First-principles data

## InGaZnO$_{4}$ (amorphous, quench rate = 3 K/ps), Ga atom (bonded to 4 O; 3.82 Å from the defect) at an O vacancy holding one H (charge -1; as H on metal; the missing O was bonded to 1 In, 1 Ga and 1 Zn; nearest metals In at 1.7 Å, Ga at 1.8 Å, Zn at 2.1 Å, Zn at 2.8 Å and Ga at 3.1 Å)
r2SCAN results
remark: not checked against measurements; a learned potential made the glass; metals trap two of the electrons, and in HSE06 such forms are almost never as stable as charge +1; without the cell's charged background, about 0.2 eV higher per unit of positive charge; with the core hole its sign may differ
Ga 1s binding energy shift without final-state effects, relative to the Ga average in the defect-free film: 0.02 eV
Ga 1s BE shift (initial state only, same atom, defective minus pristine): 0.05 eV

## clean (100)-oriented TiN surface, reaction Ru(C6H6)(chd) → Ru(chd)* + C6H6* (and then C6H6 leaves to the gas; Ru(C6H6)(chd) = (benzene)(1,3-cyclohexadiene)ruthenium), at a gas pressure of 10 Pa, in a 1.16 nm² simulation cell
transition-state theory on rev-vdW-DF2//r2SCAN+rVV10 results
remark: not checked against measurements
Arrhenius-form activation energy for release of the gaseous product from the surface at 250 °C: 0.63 eV
decadic logarithm of the rate constant for release of the gaseous product from the surface in s⁻¹ at 250 °C: 9.6

## crystalline germanium (Fd-3m) with 2.0×10²⁰ cm⁻³ of silicon impurities occupying 0.463% of the lattice sites, non-SOC calculation, ordered array of neutral impurities, host at its undoped r2SCAN lattice constants, conduction band edge defined at L
LAK on r2SCAN geometries results
remark: the same calculation in HSE06 missed its lab check
calculated change in the gap between the host-like VBM and CBM on doping: 0.004 eV

## CH3C adsorbed on Si/Ti-terminated Ti5Si3(0001)
rev-vdW-DF2 results
remark: this method missed its lab check; the program warned about an electronic state
formation energy ΔE$_{f}$ with respect to gaseous CH$_{4}$ and H$_{2}$: 0.68 eV

## F on O's site in a stack of orthorhombic Hf0.5Zr0.5O2 between W(001) electrodes, 2.2 Å from the electrode's outer plane at interface 2, at a site bonded to 1 W + 2 Zr, 7.5×10¹³ per cm²
LAK results
remark: one site in one model; includes a wider rearrangement of the stack; not checked against measurements
ΔE$_{f}$ at the gate-electrode Fermi level, F$_{2}$ and O$_{2}$ molecules as references: 0.18 eV

## tetragonal Zr$_{2}$Ni$_{2}$Sn (P4$_{2}$/mnm), DFT-r2SCAN optimised crystal structure
HSE06 + Boltzmann transport with a constant mean free path results
remark: the same calculation in r2SCAN missed its lab check; the mean Hall coefficient's sign depends on the scattering that is assumed
295 K ordinary Hall coeff. (low field, B along a, − for electrons, + for holes): -4.62 ×10⁻¹⁰ m³/C
weak-field ordinary Hall constant at 295 K for a c-axis field (positive if hole-like): 13.2 ×10⁻¹⁰ m³/C
orientation-averaged normal Hall coefficient at 295 K (low field, negative for n-type conduction): 1.31 ×10⁻¹⁰ m³/C

## anatase-phase TiO$_{2}$, single-domain (101) film, -3% epitaxial strain, C2/m phase, parent anatase axes, T = 0 K, fixed strain
r2SCAN+rVV10 with PBEsol's Born charges and ε∞ results
remark: this method missed its lab check
ΔD/(ε$_{0}$ ΔE) normal to the film between E = ±1 MV/cm: 63.2
P$_{ind}$ normal to the film (E = 1 MV/cm): 5.51 μC/cm²
out-of-plane W$_{st}$ at 1 MV/cm: 2.76 J/cm³

## monoclinic HfO2 (P21/c), interstitial K, in the lowest form on its migration path
PBEsol results
remark: a rival form or path lies close; not checked against measurements
relaxation volume in charge state +1 with the Fermi level at the valence band maximum: 14.5 Å3
trace of the relaxation volume tensor for q = +1, E$_{F}$ at the CBM: 16.0 Å3

## aqueous Si-C hydrolysis of low-k OSG (cluster model Si(OH)$_{3}$-CH$_{3}$), pure water, 3 explicit water molecules added, via the associative pathway
DLPNO-CCSD(T)/CBS//B3LYP-D4 plus ωB97M-V/SMD solvation results
remark: this method missed its lab check; the change with temperature is unreliable
log10 of the Eyring rate constant per bond (s⁻¹) in pure water at 80 °C: -21.2
log10 of the Eyring rate constant per bond (s⁻¹) in pure water at 160 °C: -16.7

## uncovered Rh(111) surface, reaction SiH2Cl2 → SiH2Cl* + Cl* (dissociative adsorption), 0.99 nm² surface cell
r2SCAN+rVV10 results
remark: other bonds change too; r2SCAN+rVV10's magnetism here may be an artefact
change in the product's energy relative to the separated reactants on including ZPE: -0.06 eV

## gaseous Cu(NMe2), name: (dimethylamido)copper
CCSD(T)//ωB97X-D3(BJ) results
remark: not checked against measurements; a structure keeps a stray imaginary mode
adiabatic ionization energy: 6.81 eV

## cubic Cu (Fm-3m), freestanding 3.1-nm-thick (111)-oriented thin film, 15 atomic layers thick, top surface covered by an ordered nitrogen overlayer at 9 atoms nm⁻², T = 300 K, current ∥ [1-21]
PBEsol on rescaled r2SCAN geometries results
remark: not checked against measurements
Sharvin conductance per unit width: 37.1 G₀/nm
Sharvin conductance per unit area: 0.932 ×10¹⁵ S/m²
Sharvin conductance per unit area relative to the bulk value: 0.819
conductivity relative to bulk at the same constant relaxation time: 0.618
ballistic conductance normalized to the clean-film value in the same crystallographic direction: 0.850